r2SCAN with HSE06 band edges gives an Au(In) center in tetragonal ordered In0.5Al0.5P in P-4m2 (remark: such peaks were too low in GaN) an emission peak energy for radiative hole capture in charge state -2 of 1.19 eV.

rev-vdW-DF2 predicts that the Rh_4 cluster on α-cristobalite SiO2(101) (2.4 OSiMe3/nm², 2.4 OH/nm²) (most stable structure located, not reacted with the substrate) (remark: the same calculation in r2SCAN+rVV10 missed its lab check; may include a change of the surface itself; an atom lies within the surface; rests on an intact structure that is metastable against reacting with the surface) has a dissociation energy into adsorbed 2-atom and 2-atom clusters of 2.62 eV.

ωB97M-V/C-PCM//B3LYP-D4 predicts that Si-Ge bond oxidation of the SiGe model cluster SiH(GeH3)(OH)-GeH3 by aqueous peroxyacetic acid/HF (3 additional explicit waters, 1 M preassociated etchant, alternative (not the lowest) path, multistep oxidation) (remark: this method missed its lab check; ωB97M-V's barriers for Ge and SiGe are far above those from measured etch rates) has a free energy of activation ΔG_act (25 °C, max. rise from reactants or any prior minimum) of 89.0 kJ/mol.

RPBE//r2SCAN+rVV10 gives the reaction S(g) → S(surface) on S adsorbed on clean Au(100), coverage 11.9 nm⁻² (1.34 nm^2 surface supercell) (remark: r2SCAN+rVV10 missed its lab check; a rebuilt layer, which a real surface needn't reach) an integral reaction energy at this coverage, averaged from zero coverage of -2.99 eV.

r2SCAN predicts that Gd-doped polar orthorhombic HfO2 (Pca2₁) with Gd on 6.25% of cation sites and charge-compensating vacancies on 1.56% of O sites (Hf30Gd2O63 SQS (one configuration), (001) film strained biaxially by 0%, collective polarization reversal, o-t-o path) (remark: not checked against measurements) has an energy barrier for polarization reversal of 73.8 meV per formula unit, a ΔE between final and initial polarization states, E_final − E_initial, with dopants kept on their original sites of 23.3 meV per formula unit and a spontaneous polarization Ps (half the switched charge along c) of 47.2 μC/cm2.

PBEsol gives diffusion of the interstitial N along the coincidence interface of NiAl(110) with Ru(0001) (8:15 lattice match, 30° rotation, strains of -0.2% and -2.2% in Ru) (remark: the same calculation in r2SCAN missed its lab check; an idealized interface) a migration barrier along [001] of 1.53 eV, a migration barrier along [1-10] of 1.19 eV, an excess migration barrier over bulk for the easiest direction of 0.68 eV and a migration barrier in the easiest direction minus the bulk's, plus the segregation energy of -0.45 eV.

rev-vdW-DF2 gives an ordered monolayer of the alcohol C10H5F17O (R-OH → RO* + ½ H2, R = 1H,1H,2H,2H-perfluorodecyl) on (111) face of bare nickel (2.75 molecules/nm², 1 per cell) (remark: not checked against measurements) a grafting energy per molecule from the vapour onto the ungrafted surface (favourable when negative) of -1.21 eV, a monolayer formation energy per unit area from the uncoated surface and the gas (negative if favourable) of -3.3 eV/nm² and a work function Φ of the uncoated substrate of 5.36 eV.

LAK with a full core hole on r2SCAN geometries gives an O atom (neighbours Ga at 1.86 Å (which has 4 O), Ga at 1.95 Å (5 O), Ga at 1.97 Å (4 O)) in amorphous In-Ga-Zn oxide (In:Ga:Zn = 2:1:1) (defect-free, quenched sample 7, 1 eV broadening, energy scale calibrated to ZnO's measured peak) (remark: not checked against measurements; a learned potential made the glass) a σ_peak of the O K-edge absorption (single peak) of 1.28 Mb.

PBEsol on rescaled r2SCAN geometries predicts that the Cu-S pair (Cu on Ru's site and S on Ru's site) in Ru in P63/mmc (96-site supercell, 4.81 Å apart, on lattice sites 4.27 Å apart, sharing no host neighbours) (remark: the same calculation in r2SCAN missed its lab check on indium's pairs in Cu and Ag) has a binding energy (positive for attraction) of 0.001 eV.

HSE06-D3(BJ)//r2SCAN+rVV10 gives the reaction H(g) + CH3* → CH2* + H2(g) (abstraction by a radical) at a surface C atom on otherwise H-covered diamond(110) (a neighbouring C bears H, 1.07 nm² cell) (remark: r2SCAN+rVV10 missed its lab check on barriers) an activation barrier from the adsorbed state of 0.17 eV, a ΔE‡ measured from the infinitely separated reactants of 0.13 eV, a reverse reaction barrier relative to the adsorbed product state of 0.59 eV and an overall energy barrier including desorption (largest rise from any state to a later one) of 0.17 eV.

HSE06 gives a Zn(Al) center in w-aluminium nitride (charge 0, spin 1/2, about C3v symmetry, nucleus: N with 3 Al at 1.90 Å and 1 Zn at 2.23 Å, with the most spin) an isotropic hyperfine parameter A_iso of ¹⁴N of 18.4 MHz, a dipolar hyperfine coupling T of ¹⁴N (A∥ = A_iso + 2T) of 29.7 MHz, a ¹⁴N nuclear quadrupole coupling constant of 5.37 MHz, an asymmetry of the EFG tensor of 0.00, a site spin magnetisation (Voronoi-cell integration) of 0.621 electrons and a l = 0 projected spin population in the atom's PAW sphere of 0.015 electrons.

HSE06-D3(BJ)//r2SCAN+rVV10 gives the etch step *AlCl2 + HCl(g) → *AlCl2-Cl + H (on 1 O) (HCl splitting its H-Cl bond; once the site has reacted with 2 HCl) on clean a-Al2O3 surface (at a site with one Al that starts bonded to O at 1.84, O at 1.87, O at 1.90, Cl at 2.12 and Cl at 2.39 Å, 1.11 nm² cell) (remark: one patch of a glass that a learned potential made) a calculated energy gap Eg of the thin slab with its surface states prior to the reaction of 4.60 eV, an energy of the highest occupied state of the initial slab, referenced to vacuum of -8.25 eV, an energy of the lowest unoccupied state of the initial slab, referenced to vacuum of -3.65 eV, a calculated band gap of the thin slab at the transition state, including surface states of 4.60 eV and a calculated electronic band gap of the product-adsorbed thin slab, with surface states included of 4.67 eV.

r2SCAN+rVV10 predicts that hexagonal La2O3(0001), clean at the outset, after O→F exchange of 1.7 O per nm² with 2 F per O removed (1.20 nm^2 surface supercell) has a number of broken back bonds per cell of 0.

RPBE//rev-vdW-DF2 predicts that the Si2H6* → 2 SiH3* reaction on the mixed nickel/silicon-terminated NiSi(111) carrying 2.6 PF3 nm⁻² (cell cross-section 1.16 nm^2) (remark: the surface itself rearranges; the layer rearranges into a higher form than its reference, and a lower one may exist; any barrier to entering the layer is left out) has an apparent activation energy relative to the gas-phase reactant of 1.52 eV.

r2SCAN gives a Si dangling bond (backed by two O and one Si) with added O near the interface of SiO2 on Si(001) (model 2) (0.9 Å into the amorphous SiO2 from interface 1) (remark: one site in one model; the defect moves or rebonds away from this site; the site was built around H, so may be tight; a lower structure may be missing; the passivant also bonds to other atoms; not checked against measurements) a passivation reaction energy ΔEr (products minus reactants, O2 molecules as the atom reservoir, EF at mid-gap of Si) of -2.95 eV and a passivation energy ΔE_pass with H2O as precursor and H2 as by-product (negative = exothermic), EF at midgap of Si of -0.47 eV.

rev-vdW-DF2 predicts that a bilayer of α-In2Se3-type In2S3 (fourfold side down) on α-In2Se3-type In2S3 (fourfold side up) sliding from AcBbA BcCaB to AcBbA CaAbC stacking (at +2% biaxial strain, sites lettered from the bottom, anions in capitals) (remark: not checked against measurements) has a 2D elastic coefficient C11 for an individual layer of 67.1 N/m and a 2D elastic coefficient C12 for an individual layer of 26.1 N/m.